| Formula | Space group | System | Functional | Result |
|---|---|---|---|---|
| PtRu | P-3m1 | - | PET-OMat-S (machine-learned potential) | ΔEf 0.00 eV/atom |
| Ni2YbSi2 | I4/mmm | +1.5% biaxial strain in the (100) plane | r2SCAN+SOC | DOS near EF (about ±0.2 eV) 2.365 states/eV per atom |